First-principles data

compound, symmetry, method, lattice parameter along the a axis [Å], lattice parameter b [Å], cell parameter along the c axis [Å]
In3Ca7O2, Cmmm, DFT-r2SCAN, 4.814, 23.93, 4.938